DFT results

[ωB97X-D3(BJ)] gaseous PMe2⁺, singlet, cation of: dimethylphosphorus: P-C distance (center to ligand) = 1.771 Å, C-P-C angle = 103 degrees
[ωB97X-D3(BJ)] gaseous P(CF3)⁺, doublet, rearranged, cation of: (trifluoromethyl)phosphorus: P-C distance = 1.819 Å
[ωB97X-D3(BJ)] gaseous PMe⁻, doublet, anion of: methylphosphorus: P-C distance = 1.890 Å
[ωB97X-D3(BJ)] gaseous P(tBu), name: (tert-butyl)phosphorus: P-C distance (center to ligand) = 1.855 Å
[ωB97X-D3(BJ)] gaseous PEt3, name: triethylphosphine: P-C distance (center to ligand) = 1.847 Å, C-P-C angle = 100 degrees
[ωB97X-D3(BJ)] gaseous PPhCl2, name: dichloro(phenyl)phosphine: P-C distance (center to ligand) = 1.816 Å, P-Cl distance (center to ligand) = 2.056 Å, C-P-Cl angle = 100 degrees, Cl-P-Cl angle = 100 degrees
[ωB97X-D3(BJ)] gaseous PMe2⁻, singlet, anion of: dimethylphosphorus: P-C distance (center to ligand) = 1.880 Å, C-P-C angle = 95 degrees
[PBE0-D3(BJ)] gaseous P(CF3)3: P-C distance (centre to ligand) = 1.899 Å, intrinsic atomic orbital charge on the central P = 0.42 e, Bader charge on the central P = 1.47 e
[PBE0-D3(BJ)] gaseous PMe2(SiMe3): P-C distance (centre to ligand) = 1.851 Å, P-Si distance (centre to ligand) = 2.259 Å, intrinsic atomic orbital charge on the central P = 0.22 e, Bader charge on the central P = 0.39 e
[PBE0-D3(BJ)] gaseous P(iBu)3: P-C distance (centre to ligand) = 1.849 Å, intrinsic atomic orbital charge on the central P = 0.52 e, Bader charge on the central P = 1.49 e
[ωB97X-D3(BJ)] gaseous PMe2(NEt2)⁺, doublet, cation of: (diethylamino)dimethylphosphine: P-C distance (center to ligand) = 1.800 Å, P-N distance = 1.643 Å, C-P-C angle = 109 degrees, C-P-N angle = 109 degrees